DFT results

B2GP-PLYP-D3(BJ)//ωB97X-D3(BJ) gives the gas-phase dissociative electron attachment e⁻ + ReO2Me → Re(O)Me⁻ + O (remark: not checked against measurements; a ground state's spin is unsure) a 0 K thermochemical limit for the reaction of 6.11 eV. DFT-r2SCAN gives wurtzite Al0.67Sc0.33N with hafnium substituted on 6.25% of cation sites and a compensating cation-vacancy concentration of 2.08% of cation sites (σ = 0, single SQS configuration, Al28Sc16Hf3N48) (remark: not checked against measurements) a lattice parameter a of 3.312 Å and a unit-cell edge c of 4.970 Å. r2SCAN+rVV10 predicts that the reaction WCl5 → WCl4* + Cl* (dissociative adsorption) on bare Ru(0001) (1.01 nm² cell) (remark: other bonds change too) has a ZPE contribution to the overall reaction energy, from the separated reactants to the product of 0.02 eV. PBE0-D3(BJ)/SMD//B3LYP-D4 predicts that the reaction H2O2 + SiH2(OH)(PH2) → H2O + SiH2(OH)(OPH2) in aqueous solution (1 M in pure H2O, no dissociation, no explicit solvent waters) (remark: checked against only a few measurements) has a Δ_rG(25 °C) of -376.8 kJ mol⁻¹.